DFT-r2SCAN gives a Zn atom (bonded to 4 O; 2.48 Å from the defect) at an O vacancy holding two H (charge +2; as one H on metal and a hydroxyl; the missing O was bonded to 2 Ga and 2 Zn; nearest metals Ga at 1.8 Å, Zn at 2.2 Å, Ga at 2.3 Å, Zn at 2.5 Å and Ga at 3.2 Å) in a-GaZnO (Ga:Zn = 5:1) (remark: not checked against measurements; a learned potential made the glass; without the cell's charged background, about 0.2 eV higher per unit of positive charge; with the core hole its sign may differ) a Zn 1s binding energy shift in the initial-state approximation, relative to the Zn mean in the pristine film of 0.17 eV and an initial-state Zn 1s core-level binding energy shift relative to the same atom in the defect-free structure of 0.48 eV.

DFT-r2SCAN gives a Zn atom (bonded to 4 O; to 5 O without the defect; 2.75 Å from the defect) at an O vacancy holding one H (charge +1; as H on metal; the missing O was bonded to 2 In, 1 Ga and 1 Zn; nearest metals Ga at 2.0 Å, In at 2.0 Å, In at 2.5 Å, Zn at 2.8 Å and Zn at 3.5 Å) in low-density a-InGaZnO$_4$ (ρ = 4.75 g/cm³) (remark: not checked against measurements; a learned potential made the glass; without the cell's charged background, about 0.2 eV higher per unit of positive charge; with the core hole its sign may differ) a Zn 1s binding energy shift in the initial-state approximation, relative to the Zn mean in the pristine film of 0.88 eV and an initial-state Zn 1s core-level binding energy shift relative to the same atom in the defect-free structure of 0.63 eV.